{"formula": "Cu(111) with adsorbed CCHCC", "xc": "rev-vdW-DF2", "remark": "this method missed its lab check", "E_form using CH4 gas and H2 gas as references [eV]": 7.98}
{"formula": "unpassivated, adsorbate-free Si(001) surface, 2×1", "case": "reaction C2H4(g) → C2H4* (addition to dangling bonds; one C atom bonds to each site) at neighbouring atoms of two dimers in one row (bare Ge and bare Ge), 2.36 nm² supercell", "xc": "transition-state theory on r2SCAN+rVV10", "remark": "this method missed its lab check on barriers; a state with two lone dangling bonds may have a lower, spin-polarized form", "log₁₀ of the rate of crossing the barrier from the gas, per free site, in s⁻¹, at p = 1 Torr and T = 400 °C": 4.7, "log₁₀ of the rate of crossing the barrier from the gas, per free site, in s⁻¹, at p = 1 Torr and T = 600 °C": 4.1, "log₁₀ of the rate of crossing the barrier from the gas, per free site, in s⁻¹, at p = 1 Torr and T = 800 °C": 3.8, "log₁₀ of the rate of crossing the barrier from the gas, per free site, in s⁻¹, at p = 1 Torr and T = 1000 °C": 3.6, "log10 of the rate constant in s⁻¹ from the adsorbed state at 400 °C": 10.7, "log10 of the rate constant in s⁻¹ from the adsorbed state at 600 °C": 11.1}
{"formula": "clean Si(001)-2×1", "case": "band of the Si-H stretch of SiH2 bonded to Ge and Si (one mode per cell) at the reacting site after the step Si2H6(g) → Si2H5* + H* (at the two atoms of one dimer (bare Si and bare Ge)), 2.4 nm² cell", "xc": "PBEsol", "remark": "the product may have lower forms", "harmonic wavenumber [cm^-1]": 2122}
{"formula": "asymmetric 46.8° grain boundary (1 -12 8)/(14 -3 2) (Σ19) in fluorite CoSi2", "xc": "r²SCAN", "remark": "a lower structure may exist; may depend on the cell's size", "Vxs/A [Å]": 0.19, "smallest distance between two Si atoms [Å]": 2.28, "nearest-neighbour Si–Co spacing (minimum) [Å]": 2.17, "smallest distance between two Co atoms [Å]": 2.56}
{"formula": "amorphous Ga-Zn oxide (Ga:Zn = 1:2)", "case": "O atom (bonded to 1 Ga and 3 Zn; 2.93 Å from the defect) at interstitial H (charge -1; as a hydroxyl; nearest metals Zn at 2.4 Å, Ga at 2.5 Å, Zn at 2.5 Å, Zn at 2.5 Å and Ga at 3.0 Å)", "xc": "r²SCAN", "remark": "such values missed their lab check; a learned potential made the glass; metals trap two of the electrons, and in HSE06 such forms are almost never as stable as charge +1", "¹⁷O QCC (C_Q) [MHz]": 2.19, "quadrupolar asymmetry": 0.66}
{"formula": "CH3CHOH on Ru(0001) with preadsorbed ethylbenzene (1.3 molecules/nm²)", "case": "1.59 nm² cell, PhEt: ethylbenzene", "xc": "r2SCAN+rVV10//rev-vdW-DF2", "remark": "the same calculation in rev-vdW-DF2 missed its lab check on clean surfaces", "reaction energy to form it from the gases CH4, H2O and H2 [eV]": 1.48}
{"formula": "amorphous Si2N2O", "case": "reaction Si-O + HCl → Si-Cl + H-O of one molecule with one Si-O bond, at one 1.6 Å bond picked as typical, with the attacked Si bonded to 3 O and 1 N, and the leaving O to 2 Si at an angle of 145° to the bond", "xc": "PBE0-D3(BJ) on r2SCAN+rVV10 geometries", "remark": "the same calculation in r2SCAN+rVV10 missed its lab check on reaction energies; a learned potential made the glass; other bonds change too; the attacked bond doesn't fully break", "E(product) − E(empty glass) − E(free molecule) [eV]": 1.41}
{"formula": "Si44N62H26 supercell representing amorphous SiN:H with 20 at% H", "case": "reaction Si-H + HBr → Si-Br + H2 of one molecule with one Si-H bond, for one typical Si–H bond of length 1.48 Å, with Si bound to 2 H and 2 N and the departing H bound to 1 Si", "xc": "PBE0-D3(BJ) on r2SCAN+rVV10 geometries", "remark": "the same calculation in r2SCAN+rVV10 missed its lab check on reaction energies; the glass is a bond-switching model", "energy of reaction (referenced to the free gas and pristine glass, with the byproduct desorbed to the gas phase, negative when favorable) [eV]": -0.32}
{"formula": "wurtzite GaN doped with 25% Sc on the cation sites", "case": "(0001) growth plane, +2% biaxial strain, one quasi-random Ga36Sc12N48 simulation cell, free of domain walls", "xc": "r2SCAN+rVV10", "piezoelectric tensor component e33 at fixed internal coordinates [C/m2]": -0.77, "internal-strain contribution to the piezoelectric constant e33 [C/m2]": 2.86, "C33 (clamped-ion) [GPa]": 359}
{"formula": "bare, unpassivated amorphous InGaZnO4", "case": "surface Zn atom (bonded to 3 O, and to O of the adsorbate; 1.6 Å below the adsorbate-free surface's top heavy atom) beside adsorbed atomic O, surface concentration Γ = 0.86 nm⁻²", "xc": "HSE06 ΔSCF on r2SCAN+rVV10 geometries", "remark": "its lab check passed, but had no case like this; one small patch, and a learned potential made the glass; a bond of the surface opens", "Zn 2p3/2 core-level shift with respect to the substrate line [eV]": 0.78}
{"formula": "aqueous reaction of water with the SiGe model cluster Ge(SiH3)3-SiH3 that breaks the Ge–Si bond", "case": "in neat water with 3 additional explicit waters, direct route without adduct formation", "xc": "r2SCAN-D4/SMD//B3LYP-D4", "remark": "this method missed its lab check; the change with temperature is unreliable; ωB97M-V's barriers for Ge and SiGe are far above those from measured etch rates", "per-bond log10 TST rate (rate in s⁻¹) in water alone at T = 80 °C": -20.1, "per-bond log10 TST rate (rate in s⁻¹) in water alone at T = 160 °C": -15.2}
{"formula": "freestanding Hf0.5Zr0.5O2 membrane with (100) faces and 6 cation layers, derived from the antipolar orthorhombic Pbca polymorph", "case": "indices in the a, b, c = 10.0, 5.2, 5.1 Å setting, Hf/Zr alternating plane by plane, after adsorption of 2 H2O per side per 27 Å² cell", "xc": "one-shot HSE06 on r2SCAN+rVV10 orbitals and geometries", "remark": "this method missed its lab check; sensitive to the arrangement of H; the k-mesh can miss a band edge", "depth of the bulk valence band maximum below the average of the two surface vacuum levels [eV]": 8.10}
{"formula": "amorphous Al2O3 with 7.2 OH/nm²", "case": "reaction O-H* + MoOCl4 → O-MoOCl3* + HCl at a full inhibitor layer of aniline (bound by aniline + OH* → C6H6N* + H2O; 4.5 per nm²), 1.11 nm² surface unit cell, gas-phase pressure of 10 Pa", "xc": "transition-state theory on optB88-vdW//r2SCAN+rVV10", "remark": "not checked against measurements; from a constrained structure, not a true saddle; one patch of a glass that a learned potential made; the adsorbed precursor is ionized, so this holds only at about one per cell; the slab has a lower form; with estimated vibrations", "Arrhenius activation energy of the reaction from the adsorbed state at 400 °C [eV]": 3.29, "log10 of the forward rate constant from the adsorbed state (s⁻¹) at 400 °C": -12.7}
{"formula": "wurtzite GaN doped with 33.3% Y on the cation sites", "case": "(0001) film biaxially strained by -1%, one Ga32Y16N48 SQS, P reversal in 48 f.u., lowest path found, path unconstrained", "xc": "LDA", "remark": "not checked against measurements", "polarization switching barrier [meV per formula unit]": 52.7}
{"formula": "dissociative electron ionisation of an isolated BI2 molecule into BI⁺, atomic iodine and 2 outgoing electrons", "xc": "r2SCAN-D4//ωB97X-D3(BJ)", "remark": "not checked against measurements", "thermodynamic energy threshold E_thr at 0 K [eV]": 11.45}
{"formula": "wurtzite AlN doped with 16.7% Sc on the cation sites", "case": "(0001) growth plane, -3% biaxial strain, one quasi-random Al40Sc8N48 simulation cell, free of domain walls", "xc": "PBEsol", "remark": "not checked against measurements", "piezoelectric modulus d33,f of a laterally clamped film along the surface normal [pm/V]": 3.63}
{"formula": "amorphous In-Ga-Zn oxide (In:Ga:Zn = 2:1:1)", "case": "In atom (neighbours O at 2.06, 2.15, 2.18, 2.20 and 2.28 Å; nearest metal In at 3.32 Å; 4.73 Å from the defect) at an O vacancy (charge +1; the missing O was bonded to 2 In and 2 Zn; nearest metals Zn at 1.8 Å, Zn at 1.9 Å, In at 2.0 Å, In at 2.4 Å and Ga at 3.7 Å)", "xc": "HSE06 on r2SCAN geometries", "remark": "not checked against measurements; a learned potential made the glass; it may ionize in a larger cell; this method's Ga and In couplings were 30 to 70% too small in two measured radicals; the isotropic part lacks core polarization; this form is never the stable one in HSE06", "isotropic hyperfine constant A_iso of ¹¹⁵In [MHz]": 170, "¹¹⁵In hyperfine interaction along the principal axis of weakest coupling [MHz]": 167, "¹¹⁵In hyperfine interaction along the principal axis of second-strongest coupling [MHz]": 168, "¹¹⁵In HFCC (largest-magnitude principal component) [MHz]": 175}
{"formula": "gas-phase dissociative electron attachment e⁻ + Pd(allyl)(OH) → Pd(OH) + allyl⁻", "xc": "PBE0-D3(BJ)//ωB97X-D3(BJ)", "remark": "not checked against measurements", "thermodynamic energy threshold E_thr at 0 K [eV]": 2.28}
{"formula": "zinc blende aluminum arsenide", "case": "Au dopant on an Al site (Au_Al)", "xc": "r2SCAN with HSE06 band edges", "remark": "such peaks were too low in GaN", "emission peak energy for radiative electron capture in charge state 0 [eV]": 0.97}
{"formula": "N-adsorbed Mo(110) (θ = 4.8 N/nm², initially adsorbate-free surface)", "case": "0.84 nm² supercell", "xc": "r2SCAN+rVV10", "remark": "from a provisional projection", "⟨ICOHP⟩ of intact Mo–Mo back bonds, before modification, surface Mo sites taking up 1 added N [eV]": -2.27, "ICOHP_avg,after of retained Mo–Mo back bonds for surface Mo coordinated by 1 added N [eV]": -2.02}
{"formula": "methylated amorphous SiO2 (a model of SiOCH), with 2.8 Si-CH3 and 1.4 OH per nm², carrying the product of C-H* + RuO4 → C-(RuO4·H)*", "case": "H2 adsorbed, surface cell area 1.45 nm²", "xc": "ωB97M-V//r2SCAN+rVV10", "remark": "not checked against measurements; one patch of a glass that a learned potential made; the slab may have a lower form", "ΔE_ads for the molecularly adsorbed state (negative = stable) [eV]": -0.08}
{"formula": "vacant O site near the amorphous HfO2/monolayer WS2 interface", "case": "a-HfO2 side, 6.1 Å from interface 1, site with 3 Hf nearest neighbors", "xc": "TASK", "remark": "one site in one model; one charge is only metastable; includes a wider rearrangement of the stack; not converged with the cell's size; a lower structure may be missing; the same calculation in HSE06 missed its lab check", "defect level (+2/+1) above the valence band edge of monolayer WS2 [eV]": 3.00, "defect level (+2/0) above the valence band edge of monolayer WS2 [eV]": 2.95}
{"formula": "fluorine-on-oxygen substitutional defect in amorphous indium-gallium-zinc oxide (In:Ga:Zn molar ratio of 4:2:3)", "xc": "DD-PBE0", "remark": "a learned potential made the glass; not checked against measurements; the sites that gave a value needn't be typical", "intersite standard deviation of the energy change on filling the oxygen vacancy (per ½F2 consumed, vacant site charge +2, filled site charge +1, εF at the CBM) [eV]": 0.34}
{"formula": "gaseous InCl2(NiPr2)⁻", "case": "doublet, anion of: dichloro(diisopropylamido)indium", "xc": "ωB97X-D3(BJ)", "ZPE correction [eV]": 5.343}